Calculated properties

Bi3Sr8SbO2 (space group #38) was studied in MACE-MPA-0 (machine-learned potential), where its transverse elastic wave velocity in the polycrystal equals 2.142 km/s and its θD from the mean sound velocity equals 223.2 K.
Within v2-sregTM, the (110) surface plane of AuNb3 (space group #123) (7.1 Å thick layer) is found to have a DOS near EF (about ±0.2 eV) of 0.951 states/eV per atom.
Within GGA-PBEsol, a neutral Y vacancy in Ca5Mg4Y (space group P4/mmm) (40-atom cell, from the pure elements) (remark: doubtful) is found to have an E_f of 0.9 eV.
Within r²SCAN, Re substituting for Fe (6-fold site) in Fe3O4 (space group I41/amd) (1 in 12) (remark: doubtful) is found to have a substitution energy of 0.7 eV.
Within HSE, a Lu-for-Y substitution (next to 8 Mg and 6 Y) in Y4Mg5Sr (space group #123) (1 of 16 replaced) is found to have a DOS near EF (about ±0.4 eV) of 0.789 states/eV per atom.
A Co-for-Ir substitution in IrCr3 (space group #223) (Co doping level: 25%) was studied in r²SCAN, where its DOS near EF (about ±0.4 eV) equals 1.246 states/eV per atom.
Within HSE, neutral Si on the Co site in Co4ZrHf2Si4 (space group #71) (simulation box of 33 atoms) is found to have a DOS near EF (about ±0.4 eV) of 0.329 states/eV per atom.
Within EAM (force field), NiPt3Fe4 (space group #123) (remark: without LO-TO splitting) is found to have a top zone-centre optical mode of 293 cm-1.